Computed values

compound & case & method & isotropic ¹⁴N hyperfine coupling a [MHz] & axial ¹⁴N hyperfine coupling b (A∥ = a + 2b) [MHz] & quadrupole coupling eQVzz/h of ¹⁴N [MHz] & field-gradient asymmetry η & net spin on the atom (in its Voronoi cell) [electrons] & net s spin on the atom (in its PAW sphere) [electrons] \\
\hline
aluminum nitride (AlN) & vacancy–scandium defect pair (V_{N}–Sc_{Al}), charge 0, spin 1/2, about Cs symmetry, nucleus: N with 4 Al at 1.88 to 1.90 Å, 4.23 Å from the atom with the most spin, mean of 2 alike & DFT-HSE06 & 3.32 & 0.51 & 0.26 & 0.67 & 0.010 & 0.001 \\